First-principles data

Q: What does HSE06 hybrid DFT give for the Cd-B pair (Cd_Ga–B_Ga) in wurtzite GaN (space group P63mc) (charge 0, spin 1/2, about C1 symmetry, nucleus: Ga with 4 N at 1.94 to 2.00 Å, 3.28 Å from the atom with the most spin)?
A: The ⁶⁹Ga quadrupole coupling constant is 7.28 MHz, the quadrupolar asymmetry parameter ηQ is 0.73, the spin density integrated over the atom's Voronoi cell is -0.002 electrons, the spin-up minus spin-down s occupation in the atom's PAW sphere is -0.001 electrons and the spin-up minus spin-down p occupation in the atom's PAW sphere is -0.001 electrons.